Simulation summary

Formula  Symmetry  Method  Remark  Result
Y-Mg-Pd-Ga compound Y₃Mg₃Pd₂Ga  P6̄2m, #189  r²SCAN  -  Bader volume averaged over Y sites 17.7 Å^3; Bader volume averaged over Mg sites 8.2 Å^3; Bader volume averaged over Pd sites 38.9 Å^3; Bader volume averaged over Ga sites 42.5 Å^3
Ag-Zn-Al compound AgZn₂Al  Pmm2, #25  r²SCAN  -  formation energy 0.01 eV atom⁻¹
europium aluminum americium oxide EuAl₂AmO₆  Imm2, #44  r²SCAN  -  average volume per atom 10.4 Å^3/atom
ErMg₂ Laves phase  -  r²SCAN  -  hyperbolic window width 0.00 eV; mean interband ε″ (800–2500 nm) 42
C₁₃H₁₂N₄O  P1̄, #2  r2SCAN+rVV10  -  E(VB) − E(VB−1) 0.09 eV
lithium niobium oxide Li₅NbO₅  C2/m, #12  HSE  -  calculated energy band gap 4.63 eV
Y₄GeSbSe₂  P2/m, #10  r2SCAN+rVV10  -  bulk modulus B0 73 GPa
copper gallium selenide Cu₂GaSe₃  Imm2, #44  r²SCAN  -  bare conduction-electron plasma energy Ep 2.98 eV; minimum unscreened plasma energy over polarizations 2.62 eV; first (lowest) plasmon energy 1.61 eV; width of the transparency window above the plasmon 0.00 eV; solar absorptivity of the opaque material 65 %; luminous transmittance of a 10 nm thick film 81 %
strontium zincate (SrZnO₂)  R3̄m, #166  r2SCAN shifted to the HSE06 gap  -  E_onset (direct absorption, α = 1/μm) 4.50 eV; calculated absorption edge offset above Eg 0.63 eV; E_onset (direct absorption, α = 10/μm) 4.96 eV; 589 nm absorption coefficient due to k-conserving transitions 0.00 per μm; η_max of an ideal 0.5 μm thick solar cell (direct transitions only) 0.0 %
La-Co compound LaCo  R3̄m, #166  r2SCAN + spin-orbit coupling  -  m_orb(La) for M ∥ c -0.003 μB; m_orb(Co) for M ∥ c 0.060 μB; La orbital moment for magnetization along the a axis -0.001 μB; Co orbital moment for magnetization along the a axis 0.059 μB
calcium hafnium niobium nitride Ca₄HfNb₃N₈  R3̄m, #166  r²SCAN  -  minimum niobium–nitrogen bond distance d_min 2.18 Å; minimum hafnium–nitrogen bond distance d_min 2.21 Å; minimum calcium–nitrogen bond distance d_min 2.42 Å
Na₂ZrTeSe₂  C2/m, #12  r2SCAN+rVV10  -  valence-band hole effective mass at an angle of 17° to the reciprocal axis a* 0.28 m0; hole effective mass along the b axis 0.87 m0; hole eff. mass (17° from c) 0.91 m0
Ag-Au compound Ag₅Au₃  Cmmm, #65  r²SCAN  -  lightness in the CIE L*a*b* color space 95; CIELAB a* -6; CIE 1976 b* coordinate 30; colour coordinate C* (CIELAB) 30
Zr-Cu-Al compound ZrCu₂Al₂  P4/nmm, #129  r²SCAN  -  bare conduction-electron plasma energy Ep 4.84 eV; minimum unscreened plasma energy over polarizations 4.44 eV; first (lowest) plasmon energy 15.52 eV; solar absorptivity of the opaque material 45 %; luminous transmittance of a 10 nm thick film 30 %; hyperbolic window width 0.00 eV
Sr3Rh4Ge4  Immm  r²SCAN  -  optical absorption per unit volume of a small spherical particle in water between 400 and 700 nm 22 μm²/μm³; optical absorption per unit volume of a small spherical particle in water between 700 and 1350 nm 5.2 μm²/μm³
Zr-Co-Ni compound Zr₈Co₂Ni  C2/m, #12  r²SCAN  -  elastic tensor component C44 44.6 GPa; elastic tensor component C55 31.4 GPa; elastic tensor component C66 48.2 GPa; elastic tensor component C15 -3.1 GPa; elastic tensor component C25 -1.1 GPa; elastic tensor component C35 -6.1 GPa
FeRuAl2  P2/m  r²SCAN  -  Bader volume averaged over Fe sites 16.5 Å^3; Bader volume averaged over Ru sites 23.5 Å^3; Bader volume averaged over Al sites 6.1 Å^3
thallium cadmium indium bromide TlCd₂InBr₆  C2/c, #15  r2SCAN+rVV10  -  E_hull 80 meV atom⁻¹; cohesive energy (E_coh) 2.56 eV atom⁻¹; mass density 5.28 g/cc; formation energy E_f calculated with spin–orbit coupling (SOC) -0.878 eV atom⁻¹
AlPS4  P222  r2SCAN+rVV10 shifted to the HSE06 gap  -  long-wavelength refractive index 2.06; ε_inf 4.23; n at 589 nm 2.12; double refraction at long wavelengths 0.085; birefringence at 589 nm 0.090; reciprocal dispersive power 24
TmSb  Fm-3m  HSE  4f levels left out  calculated energy band gap 0.00 eV
C₁₈H₁₀O₃S₃  P1̄, #2  r2SCAN+rVV10  -  calculated Eg (direct) 1.33 eV
V-Mo-Cr compound V₈MoCr₂  C2/m, #12  r²SCAN  -  formation energy -0.01 eV atom⁻¹
C₆H₅N₂O₆Rb  P2₁/c, #14  r2SCAN+rVV10  -  Bader volume averaged over Rb sites 24.7 Å^3; Bader volume averaged over C sites 9.3 Å^3; Bader volume averaged over O sites 16.0 Å^3; Bader volume averaged over N sites 7.0 Å^3; Bader volume averaged over H sites 4.2 Å^3
Nb-Cu-Al compound Nb₁₂CuAl₃  Pmmm, #47  r²SCAN  -  Re εr at 633 nm wavelength -6.0; Im(ε) at 633 nm 28
W7Co6  R-3m  r²SCAN  -  Fermi-level density of states g(EF) in the presence of SOC 0.73 per eV per atom; cohesive energy per atom with spin-orbit coupling (SOC) 6.13 eV atom⁻¹
Ti₆CS₂  C2/m, #12  r²SCAN  -  elastic tensor component C46 8.6 GPa
potassium tantalum bromide KTaBr₆  F4̄3m, #216  r2SCAN+rVV10  -  CBM effective mass 1.40 m0
Gd-Cu-Tl compound GdCu₄Tl  F4̄3m, #216  r²SCAN  -  gadolinium 5d density of states at the Fermi energy per eV per gadolinium atom 0.018; gadolinium 4f density of states at the Fermi energy per eV per gadolinium atom 0.001; copper 3d density of states at the Fermi energy per eV per copper atom 0.003; thallium 6s density of states at the Fermi energy per eV per thallium atom 0.00; thallium 6p density of states at the Fermi energy per eV per thallium atom 0.024
dysprosium iron boride DyFeB₄  Pbam, #55  r²SCAN  -  number of electrons in occupied 5d states per Dy atom 2.1; occupied Dy 5d band center relative to the Fermi level -4.31 eV; number of electrons in occupied 3d states per Fe atom 6.7; occupied Fe 3d band center relative to the Fermi level -2.52 eV; number of electrons in occupied 2p states per B atom 2.5; occupied B 2p band center relative to the Fermi level -4.55 eV
Nd-Au-Al compound NdAu₃Al₇  R3̄c, #167  r²SCAN  -  ρ × λ (worst axis) 61.7 ×10⁻¹⁶ Ω m²
C₁₂H₁₂N₄O₇  P2₁, #4  HSE  -  calculated Eg (direct) 3.04 eV; calculated Eg (with SOC) 3.04 eV
Nb-Ru-Al compound Nb₅Ru₆Al  Immm, #71  r²SCAN  -  lightness in the CIE L*a*b* color space 81; CIELAB a* -1; CIE 1976 b* coordinate 1; colour coordinate C* (CIELAB) 1